Simulation summary

Crystal & Space group & System & Method & Result \\
\hline
Na$_{13}$Sc$_{2}$As$_{3}$ & P-3m1, No. 164 & spin-orbit: if heavy & r2SCAN & ρ(300 K) for 8 nm × 8 nm wire (r2SCAN, SOC-corrected where applicable) 19.0 micro-ohm cm \\
In$_{4}$ON$_{3}$ & I-42m, No. 121 & spin-orbit: if heavy & r2SCAN & ρ(300 K) for 8 nm × 8 nm wire (r2SCAN, SOC-corrected where applicable) 51.6 micro-ohm cm \\
MgZr3N4 & Pm-3m & spin-orbit: if heavy & r2SCAN & ρ(300 K) for 8 nm × 8 nm wire (r2SCAN, SOC-corrected where applicable) 25.7 micro-ohm cm \\
Li$_{2}$Pd$_{2}$Be$_{7}$B & R3m, No. 160 & spin-orbit: if heavy & r2SCAN & ρ(300 K) for 8 nm × 8 nm wire (r2SCAN, SOC-corrected where applicable) 36.3 micro-ohm cm \\
Zr4Mo3Tc5 & P-6m2 & spin-orbit: if heavy & r2SCAN & ρ(300 K) for 8 nm × 8 nm wire (r2SCAN, SOC-corrected where applicable) 211.3 micro-ohm cm \\
Ni2Cu4Ga6Al3 & P4/mmm & spin-orbit: if heavy & r2SCAN & ρ(300 K) for 8 nm × 8 nm wire (r2SCAN, SOC-corrected where applicable) 16.8 micro-ohm cm \\
Zr$_{2}$Ge & I4/mcm, No. 140 & - & r2SCAN & ρ(300 K) for 8 nm × 8 nm wire (r2SCAN, SOC-corrected where applicable) 17.9 micro-ohm cm; electron transport relaxation time τ$_{tr}$ at 300 K (Drude model, r2SCAN, incl. any SOC correction) 16.5 fs; electron-phonon resistivity at 77 K in the Ziman approximation 2.89 micro-ohm cm; plasma frequency ω$_{p}$ (r²SCAN, with any spin-orbit correction) 3.73 eV; d ln ρ$_{e}$-ph/dT at T = 300 K (r2SCAN, SOC-corrected where applicable) 0.368 % per K; resistivity anisotropy ρ$_{max}$/ρ$_{min}$ (r2SCAN, with any spin-orbit correction) 2.77 \\
hexagonal molybdenum phosphide & - & spin-orbit: if heavy & r2SCAN & ρ(300 K) for 8 nm × 8 nm wire (r2SCAN, SOC-corrected where applicable) 17.2 micro-ohm cm \\
Sc$_{2}$TcCu & Pmma, No. 51 & - & r2SCAN & ρ(300 K) for 8 nm × 8 nm wire (r2SCAN, SOC-corrected where applicable) 38.5 micro-ohm cm; Drude relaxation time at 300 K 9.1 fs; ρ$_{ph}$(77 K) from Ziman's formula (r2SCAN, with any SOC correction) 5.90 micro-ohm cm; Drude plasma frequency calculated with r2SCAN 3.86 eV; d ln ρ$_{e}$-ph/dT at T = 300 K (r2SCAN, SOC-corrected where applicable) 0.360 % per K; resistivity anisotropy ρ$_{max}$/ρ$_{min}$ (r2SCAN, with any spin-orbit correction) 1.90 \\
Y4Ga2N & I4/mmm & - & r2SCAN & ρ(300 K) for 8 nm × 8 nm wire (r2SCAN, SOC-corrected where applicable) 104.3 micro-ohm cm; electron transport relaxation time τ$_{tr}$ at 300 K (Drude model, r2SCAN, incl. any SOC correction) 12.7 fs; ρ$_{ph}$(77 K) from Ziman's formula (r2SCAN, with any SOC correction) 15.16 micro-ohm cm; plasma frequency ω$_{p}$ (r²SCAN, with any spin-orbit correction) 2.23 eV; d ln ρ$_{e}$-ph/dT at T = 300 K (r2SCAN, SOC-corrected where applicable) 0.351 % per K; ρ$_{max}$/ρ$_{min}$ over crystal directions 1.59 \\
Cu & Fm-3m & - & r2SCAN & ρ(300 K) for 8 nm × 8 nm wire (r2SCAN, SOC-corrected where applicable) 10.7 micro-ohm cm; electron transport relaxation time τ$_{tr}$ at 300 K (Drude model, r2SCAN, incl. any SOC correction) 33.7 fs; ρ$_{ph}$(77 K) from Ziman's formula (r2SCAN, with any SOC correction) 0.24 micro-ohm cm; plasma frequency ω$_{p}$ (r²SCAN, with any spin-orbit correction) 9.26 eV; d ln ρ$_{e}$-ph/dT at T = 300 K (r2SCAN, SOC-corrected where applicable) 0.366 % per K; resistivity anisotropy ρ$_{max}$/ρ$_{min}$ (r2SCAN, with any spin-orbit correction) 1.00 \\
Sc$_{4}$BS$_{3}$ & I4/mmm, No. 139 & spin-orbit: if heavy & r2SCAN & ρ(300 K) for 8 nm × 8 nm wire (r2SCAN, SOC-corrected where applicable) 41.1 micro-ohm cm \\
YZrNbB$_{6}$ & P6mm, No. 183 & spin-orbit: if heavy & r2SCAN & ρ(300 K) for 8 nm × 8 nm wire (r2SCAN, SOC-corrected where applicable) 30.2 micro-ohm cm \\
YNi$_{4}$B & P6/mmm, No. 191 & spin-orbit: if heavy & r2SCAN & ρ(300 K) for 8 nm × 8 nm wire (r2SCAN, SOC-corrected where applicable) 15.4 micro-ohm cm \\
V$_{3}$SiC$_{2}$ & P6$_{3}$/mmc, No. 194 & - & r2SCAN & ρ(300 K) for 8 nm × 8 nm wire (r2SCAN, SOC-corrected where applicable) 39.0 micro-ohm cm; electron transport relaxation time τ$_{tr}$ at 300 K (Drude model, r2SCAN, incl. any SOC correction) 6.5 fs; ρ$_{ph}$(77 K) from Ziman's formula (r2SCAN, with any SOC correction) 3.46 micro-ohm cm; plasma frequency ω$_{p}$ (r²SCAN, with any spin-orbit correction) 4.31 eV; d ln ρ$_{e}$-ph/dT at T = 300 K (r2SCAN, SOC-corrected where applicable) 0.436 % per K; resistivity anisotropy ρ$_{max}$/ρ$_{min}$ (r2SCAN, with any spin-orbit correction) 3.26 \\
B2 YRh & Pm-3m, No. 221 & spin-orbit: if heavy & r2SCAN & ρ(300 K) for 8 nm × 8 nm wire (r2SCAN, SOC-corrected where applicable) 18.6 micro-ohm cm \\